{"formula": "Mo(110) surface with a 1/2 ML (2×1) oxygen overlayer in threefold sites", "case": "surface Mo atom (bonded to 2 O and 10 Mo, and to F of the adsorbate; 1.1 Å below the adsorbate-free surface's top heavy atom) beside adsorbed atomic F, 0.89 nm⁻² coverage", "xc": "r2SCAN on r2SCAN+rVV10 geometries", "Bader charge of Mo (ground state) [e]": 0.78, "Bader charge of Mo (with the core hole, counting its charge) [e]": 0.32}